First-principles data

compound & symmetry & system & functional & remark & result \\
\hline
CoB & Pnma & -1.6% biaxial strain in the (001) plane & hybrid DFT (HSE06) & - & lowest ω_opt(Γ) (< 0 if imaginary) 206.5 1/cm \\
TaB₂ & R3̄m & - & PET-OMAD-S (machine-learned potential) & without LO-TO splitting & highest optical phonon frequency at Γ 726 1/cm \\
CuHg₂GaSe₄ & I4̄ & - & DFT (r2SCAN) & - & computed band gap 0.00 eV \\
CaYCuGa & F4̄3m & - & WC & - & lowest ω_opt(Γ) (< 0 if imaginary) 76.72 1/cm \\
HfCuZn & Immm & - & EV93 & - & N(E) within ~0.2 eV of E_F 0.742 states/eV per atom \\
Sc₂ZrN₂ & R3̄m & - & MS0 & - & N(E) within ~0.2 eV of E_F 0.426 states/eV per atom \\
In₂CoNiSb₂ & R3m & - & DFT (LDA) & doubtful: it includes the strain energy of another functional's geometry & ΔE_f -0.16 eV per atom \\
ordered Ga₀.₂₅Al₀.₇₅Sb₀.₅As₀.₅ & Pmm2 & - & DFT (r2SCAN) & - & computed band gap 0.92 eV \\